{"formula": "Au2Pt", "sg": "C2/m, monoclinic", "case": "uniaxially strained by -1.2% along [100]", "xc": "EAM (force field)", "remark": "without LO-TO splitting", "highest-frequency Γ mode without LO–TO splitting [cm^-1]": 140}
{"formula": "B2NP", "sg": "I-42d, tetragonal", "case": "-2.4% (001) biaxial strain", "xc": "GFN1-xTB (tight binding)", "V/N [Å³ per atom]": 8}
{"formula": "ordered Cd0.25Zn0.75S", "sg": "Amm2, orthorhombic", "xc": "r2SCAN", "remark": "without LO-TO splitting", "highest-frequency Γ mode without LO–TO splitting [cm^-1]": 334}
{"formula": "CuHfSc", "sg": "P4/mmm, tetragonal", "xc": "LDA", "V/N [Å³ per atom]": 18}
{"formula": "ordered Sc0.25Ga0.5Al0.25N", "sg": "P3m1, trigonal", "case": "-1.5% (0001) biaxial strain", "xc": "r2SCAN", "V/N [Å³ per atom]": 12}
{"formula": "AgF6Te", "sg": "Fm-3m, cubic", "case": "+1.6% (111) biaxial strain", "xc": "PBEsol", "frequency of the lowest Γ-point optical mode (negative values denote imaginary frequencies) [cm^-1]": 38.36}
{"formula": "TiW3", "sg": "Immm", "xc": "PBEsol", "V/N [Å³ per atom]": 16}
{"formula": "CsCl-type LaZn", "xc": "HSE06", "remark": "without LO-TO splitting", "highest-frequency Γ mode without LO–TO splitting [cm^-1]": 115}
{"formula": "NScSnZr", "sg": "P-6m2, hexagonal", "case": "in the ScTiSnN lattice", "xc": "PBEsol", "basal-plane resistivity due to electron-phonon scattering at room temperature [uOhm cm]": 11.68, "ρph(300 K) along c [uOhm cm]": 92.90, "EPC constant λ": 0.246, "electron mean free path at room temperature [nm]": 12.13}
{"formula": "Mo6Ta2W", "sg": "P-31m, trigonal", "xc": "r2SCAN", "bulk resistivity at room temperature [uOhm cm]": 6}
{"formula": "LaO8ScTa2", "sg": "C2, monoclinic", "case": "(100)-plane biaxial strain: -3%, cell clamped out of plane", "xc": "r2SCAN", "computed energy band gap [eV]": 4.3}
{"formula": "F6SrZn2", "sg": "C2/m, monoclinic", "xc": "PBEsol", "remark": "without LO-TO splitting", "highest-frequency Γ mode without LO–TO splitting [cm^-1]": 457}